First-principles data

Crystal & Space group & Case & Method & Result \\
\hline
strontium lead titanium oxide Sr3PbTi2O9 & P-3m1 & - & SCAN & formation energy from the elements -2.95 eV/atom \\
C6H6Cl6FeO9Ru2 & P-1 & at 1 GPa & TASK & maximum site-projected spin moment 3.715 μ_B \\